formula; symmetry; system; functional; result
ZrNb2CN2; P-3m1; Pb substituting for Zr, 1 in 4; optB86b-vdW; density of states within about 0.4 eV of the Fermi energy 0.355 states/eV per atom
Mg2Sn2GeO8; C2; -; GGA-PBEsol; cell volume per atom 11.8 A^3/atom